[DFT-PBEsol] ordered Cd₀.₂Zn₀.₈Se (100) surface (I-4m2, No. 119), 8.2-Å-thick slab (remark: doubtful: it includes the strain energy of another functional's geometry): γ_surf = 0.44 J m⁻²
[RPBE] Mg₂AsCl (11-20) surface (R3m, No. 160), 6.5-Å-thick slab (remark: doubtful: it includes the strain energy of another functional's geometry): γ_surf = 0.18 J m⁻²
[DFT (r2SCAN)] Co₂NiSi₆ (100) surface (I4/mmm, No. 139), 5.6-Å-thick slab: γ_surf = 1.87 J m⁻²
[DFT (r2SCAN)] PtPd₂Ni₃Si₃ (010) surface (Amm2, No. 38), 10.6-Å-thick slab (remark: doubtful: it includes the strain energy of another functional's geometry): γ_surf = 1.83 J m⁻²